Task: estimate the r²SCAN ΔSCF on r²SCAN+rVV10 geometries result for a surface O atom (bonded to H and 2 Zn; donating an H bond to O; 0.1 Å above the adsorbate-free surface's top heavy atom) beside the adsorbed product of the step O-Ga(NMe2)2* + H2O → O-Ga(NMe2)(OH)* + HNMe2 (earlier: Ga(NMe2)3 monomer binds at O-H and loses NMe2 as HNMe2) on hydroxyl-covered wurtzite-type ZnO(0001) bearing 5.6 bridge-bonded OH groups per square nanometer (adsorption density 0.92 nm⁻²) (remark: its lab check passed, but had no case like this; the slab has an unscreened polarization field; the product may have lower forms).
Answer: final-state (screening) part of the O 1s shift (relative to the substrate's own line) 0.78 eV